{"formula": "1T-manganese diselenide", "xc": "PBEsol", "density of states within about 0.4 eV of the Fermi energy [states/eV per atom]": 0.567, "spin polarisation near the Fermi level [%]": -14.40, "maximum site-projected spin moment [μ_B]": 3.029, "observed": "MnSe2 (pyrite, Pa-3): ordered moment 5 μB (for Mn)"}
{"formula": "Rh3Al", "sg": "P4/mbm", "xc": "r2SCAN", "density of states within about 0.4 eV of the Fermi energy [states/eV per atom]": 0.797}
{"formula": "HfZrAsN", "sg": "R3m", "xc": "r2SCAN", "density of states within about 0.4 eV of the Fermi energy [states/eV per atom]": 0.114, "ω_max(Γ) of the simulation cell [cm-1]": 474.1}
{"formula": "Mn2Mo", "sg": "Fmmm", "xc": "GAM", "remark": "doubtful", "density of states within about 0.4 eV of the Fermi energy [states/eV per atom]": 1.118, "spin polarisation near the Fermi level [%]": -28.40, "maximum site-projected spin moment [μ_B]": 3.328}
{"formula": "ordered ZrPtSTe2.5Se0.5", "sg": "Cm", "xc": "LDA", "density of states within about 0.4 eV of the Fermi energy [states/eV per atom]": 0.280}
{"formula": "Pd3Mg2In", "sg": "P-3m1", "xc": "r2SCAN", "density of states within about 0.4 eV of the Fermi energy [states/eV per atom]": 0.366, "mixing enthalpy with respect to Pm-3m PdIn and Pm-3m PdMg [meV/atom]": -40.92}
{"formula": "manganese copper nitride (Mn3CuN)", "sg": "P-4m2", "xc": "r2SCAN", "density of states within about 0.4 eV of the Fermi energy [states/eV per atom]": 0.516, "ω_max(Γ) of the simulation cell [cm-1]": 672.2, "maximum site-projected spin moment [μ_B]": 3.361, "observed": "Mn3CuN (tetragonal, P4/mmm): ordered moment 2.85 μB (for Mn, Mn I and II sites, approximate)"}
{"formula": "WReSSe3", "sg": "Pmn21", "xc": "rVV10", "density of states within about 0.4 eV of the Fermi energy [states/eV per atom]": 0.392, "VRH shear modulus G [GPa]": 29.51, "Hill Young's modulus EH [GPa]": 73.72, "Voigt-Reuss-Hill Poisson ratio ν_VRH": 0.249}
{"formula": "Al2InSe2S2", "sg": "Cm", "xc": "r2SCAN", "density of states within about 0.4 eV of the Fermi energy [states/eV per atom]": 0.211, "ω_max(Γ) of the simulation cell [cm-1]": 339.5}
{"formula": "AgCuBi", "sg": "F-43m", "xc": "r2SCAN", "density of states within about 0.4 eV of the Fermi energy [states/eV per atom]": 0.357, "ω_max(Γ) of the simulation cell [cm-1]": 160.2}
{"formula": "LuWO4", "sg": "P2/c", "case": "ε_biax = +0.8% in the (010) plane", "xc": "LDA", "density of states within about 0.4 eV of the Fermi energy [states/eV per atom]": 0.460}
{"formula": "ordered VSe0.75S1.25", "sg": "Cm", "xc": "rVV10", "density of states within about 0.4 eV of the Fermi energy [states/eV per atom]": 0.645, "spin polarisation near the Fermi level [%]": 14.32, "VRH shear modulus G [GPa]": 26.46, "Hill Young's modulus EH [GPa]": 65.40, "maximum site-projected spin moment [μ_B]": 0.792, "Voigt-Reuss-Hill Poisson ratio ν_VRH": 0.236}
{"formula": "In2B5N6P", "sg": "R3m", "xc": "rev-vdW-DF2", "density of states within about 0.4 eV of the Fermi energy [states/eV per atom]": 0.143}
{"formula": "ZrAuGaSn", "sg": "P-1", "xc": "PBEsol", "density of states within about 0.4 eV of the Fermi energy [states/eV per atom]": 0.438}
{"formula": "Nb10CoRh", "sg": "C2/m", "case": "(100) biaxial strain, ε∥ = +3%, ε⊥ = 0", "xc": "PBEsol", "density of states within about 0.4 eV of the Fermi energy [states/eV per atom]": 1.020, "strain energy [meV/atom]": 38.43, "direction-averaged in-plane stress σip (positive for tension) [GPa]": 11.58}
{"formula": "ordered Ca3Mg0.5Cd1.5Al", "sg": "I4mm", "xc": "r2SCAN", "density of states within about 0.4 eV of the Fermi energy [states/eV per atom]": 0.559, "ω_max(Γ) of the simulation cell [cm-1]": 220.2, "mixing enthalpy with respect to P4/mmm Ca3Mg2Al and P4/mmm Ca3Cd2Al [meV/atom]": 1.370}
{"formula": "CrCo3Ni", "sg": "Cm", "xc": "r2SCAN", "remark": "doubtful", "density of states within about 0.4 eV of the Fermi energy [states/eV per atom]": 0.973, "spin polarisation near the Fermi level [%]": -51.97, "ω_max(Γ) of the simulation cell [cm-1]": 274.9, "maximum site-projected spin moment [μ_B]": 2.586, "mixing enthalpy with respect to I4/m CrCo4 and I4/m CrNi4 [meV/atom]": -14.45}
{"formula": "Co6Zn3Si2Ge", "sg": "Cmmm", "case": "(001) biaxial strain, ε∥ = +2%, ε⊥ = 0", "xc": "HSE12", "density of states within about 0.4 eV of the Fermi energy [states/eV per atom]": 0.295, "strain energy [meV/atom]": 12.92, "direction-averaged in-plane stress σip (positive for tension) [GPa]": 9.010}
{"formula": "CSi11", "sg": "P3m1", "xc": "r2SCAN", "density of states within about 0.4 eV of the Fermi energy [states/eV per atom]": 0.060}
{"formula": "Fe3N2", "sg": "I4/mmm", "case": "under uniaxial strain of -0.75% in the [100] direction", "xc": "rev-vdW-DF2", "remark": "not the ground state", "density of states within about 0.4 eV of the Fermi energy [states/eV per atom]": 1.193, "maximum site-projected spin moment [μ_B]": 2.388}
{"formula": "antiperovskite Sc3InN", "sg": "Pm-3m", "xc": "PBEsol", "density of states within about 0.4 eV of the Fermi energy [states/eV per atom]": 0.458, "VRH shear modulus G [GPa]": 89.56, "Hill Young's modulus EH [GPa]": 213.4, "C11 [GPa]": 234.9, "C12 [GPa]": 55.43, "C44 [GPa]": 89.44}
{"formula": "Mg3Pd6Ag2Au", "sg": "C2/m", "case": "ε_biax = -0.8% in the (001) plane", "xc": "MVS", "density of states within about 0.4 eV of the Fermi energy [states/eV per atom]": 0.294}
{"formula": "Ir2PdIn3", "sg": "P4/mmm", "xc": "HSE06", "density of states within about 0.4 eV of the Fermi energy [states/eV per atom]": 0.203}
{"formula": "Y3Ru2Au", "sg": "P4/mmm", "xc": "r2SCAN+SOC", "density of states within about 0.4 eV of the Fermi energy [states/eV per atom]": 0.469}
{"formula": "Mg3Pd6AgAu2", "sg": "C2/m", "xc": "r2SCAN", "density of states within about 0.4 eV of the Fermi energy [states/eV per atom]": 0.388, "ω_max(Γ) of the simulation cell [cm-1]": 241.3, "mixing enthalpy with respect to P4/mmm MgPd2Ag and P4/mmm MgPd2Au [meV/atom]": -1.134}
{"formula": "VW", "sg": "P-3m1", "case": "3 + 3 superlattice", "xc": "MN15-L", "density of states within about 0.4 eV of the Fermi energy [states/eV per atom]": 0.892}
{"formula": "ZrNbAl4", "sg": "P6/mmm", "xc": "HSE06", "density of states within about 0.4 eV of the Fermi energy [states/eV per atom]": 0.663, "ω_max(Γ) of the simulation cell [cm-1]": 399.8}
{"formula": "Ti6Ga2BC", "sg": "Fm-3m", "xc": "r2SCAN", "density of states within about 0.4 eV of the Fermi energy [states/eV per atom]": 0.593, "ω_max(Γ) of the simulation cell [cm-1]": 717.6, "mixing enthalpy with respect to Pm-3m Ti3GaC and Pm-3m Ti3GaB [meV/atom]": -3.455}
{"formula": "RuCoNi2Si8", "sg": "P4/mmm", "xc": "r2SCAN+SOC", "density of states within about 0.4 eV of the Fermi energy [states/eV per atom]": 0.299}
{"formula": "ordered Zr0.75Ti0.25TaSi", "sg": "Amm2", "xc": "TM", "density of states within about 0.4 eV of the Fermi energy [states/eV per atom]": 0.531}
{"formula": "Cd5Sn3Se8", "sg": "R-3m", "case": "+1.5% biaxial strain in the (0001) plane", "xc": "r2SCAN", "density of states within about 0.4 eV of the Fermi energy [states/eV per atom]": 0.137, "strain energy [meV/atom]": 3.186, "direction-averaged in-plane stress σip (positive for tension) [GPa]": 1.373}
{"formula": "ordered Ta0.5Nb0.5WC", "sg": "Pm", "xc": "SG4", "density of states within about 0.4 eV of the Fermi energy [states/eV per atom]": 0.380}